- GaN (space group P63mc), ordered alloy with Sc on 1 of 4 Ga sites, wurtzite structure, neutral Ga3ScN4 cell of symmetry P3m1, Sc fills whole (0001) planes, in shear on (10-10) along [-12-10], other stresses relaxed: HSE06 on r2SCAN geometries (remark: not checked against measurements; a metastable form, as the cell has a lower one with no load; earlier instabilities weren't tested) theoretical shear strength estimated at the r2SCAN peak-stress strain 14.1 GPa
- PtSi (space group Pnma), MnP-type structure, axes b < a < c, in shear on (101) along [010], other stresses relaxed: r2SCAN (remark: this method missed its lab check; in r2SCAN the structure is unstable, or nearly so, even before it's strained; earlier instabilities weren't tested) τ_ideal (true shear stress, first peak) 6.51 GPa
- cobalt metal (Co) (space group Fm-3m), under (111)[11-2] shear, all other stress components relaxed: r2SCAN (remark: the same calculation in PBEsol missed its lab check; in PBEsol an instability sets in before the peak) τ_ideal (true shear stress, first peak) 4.69 GPa
- titanium disilicide (TiSi2) (space group P6_222), C40, [-12-1-3](11-21) shear, all other σij = 0: r2SCAN (remark: this method missed its lab check) τ_ideal (true shear stress, first peak) 16.5 GPa, ratio of ideal shear strength to shear modulus 0.133
- Ge (space group Fd-3m), ordered alloy with C on 1 of 16 Ge sites, neutral Ge15C cell of symmetry F-43m, in shear on (111) along [11-2], other stresses relaxed: RPBE (remark: not checked against measurements; earlier instabilities weren't tested) τ_ideal (true shear stress, first peak) 4.65 GPa, engineering shear strain γm corresponding to the stress maximum 24.5 %, ideal shear strength change (τ_alloy − τ_host)/τ_host -6.0 %